{"compound": "Sn6H16O4P2", "space_group": "P-1", "method": "rVV10", "wavenumber of the lowest-lying optical phonon at the Brillouin zone centre (negative if imaginary) [cm⁻¹]": 25.81}
{"compound": "BiLi3Se4", "space_group": "#65", "method": "PET-OMAD-S (machine-learned potential)", "formation energy [eV per atom]": -0.69}
{"compound": "CuHfO3", "space_group": "#148", "method": "MACE-MPA-0 (machine-learned potential)", "atomic volume [Å^3/atom]": 11.8}
{"compound": "Be2Hg2SeTe3", "space_group": "#156", "method": "LAK", "remark": "doubtful: the gap is so narrow that the bands may be crossed or inverted", "calculated direct band gap [eV]": 0.063}